DFT results

W₂Pt₂S₆TeSe (Cm, no. 8) by GFN1-xTB (tight binding) → volume 18.9 Å³/atom
Cd3Sn2Se2Te3 (C2/m), +1.5% biaxial strain in the (001) plane, other dimensions held by DFT (r2SCAN) → density of states within about 0.2 eV of the Fermi level 0.061 states/eV per atom, energy relative to the unstrained cell 3.668 meV/atom, mean in-plane stress, positive in tension 1.337 GPa
Ta₄Si₃P (R3̄m, no. 166) by DFT (r2SCAN) → energy of formation -0.17 eV/atom
RuIn₃ (P4₂/mnm, no. 136), +3% biaxial strain in the (110) plane by hybrid DFT (HSE06) → volume 23.2 Å³/atom
RbMgCuTe₂ (I4̄m2, no. 119) by WC (remark: doubtful) → hole mass (harmonic mean over directions) 0.476 m_e
FeAg₃ (Pm3̄m, no. 221) by TM (remark: not the ground state) → density of states within about 0.2 eV of the Fermi level 1.675 states/eV per atom, mean Fermi velocity 1.956 10⁵ m/s, spin polarisation near the Fermi level -80.31 %, largest spin moment on one atom 3.099 μB
ScIrFeB₂ (I4̄m2, no. 119) by DFT (LDA) → density of states within about 0.2 eV of the Fermi level 0.788 states/eV per atom, spin polarisation near the Fermi level -43.86 %, largest spin moment on one atom 1.542 μB
C₁₄H₈Se₂ (P2₁/c, no. 14) by HSE06+D3(BJ) → mean electron mass 2.00 m_e
RuCoNi₂Al₆ (P3m1, no. 156) by SevenNet-0 (machine-learned potential) → lowest optical phonon at the zone centre (negative if imaginary) 71.52 cm⁻¹
MoCo₅ (Cmmm, no. 65), -1.5% biaxial strain in the (100) plane by DFT (r2SCAN) → computed band gap 0.00 eV
Li₃NbO₄ (C2/m, no. 12) by DFT-PBEsol → elastic Debye temperature 552.7 K
Zn₂HfZrN₄ (P2/m, no. 10) by hybrid DFT (HSE06) → computed band gap 2.42 eV